According to revPBE+D3, chalcopyrite cadmium germanium phosphide has a high-frequency relative permittivity of 11.8. Experimentally, it has an electronic permittivity of 9.85 (chalcopyrite).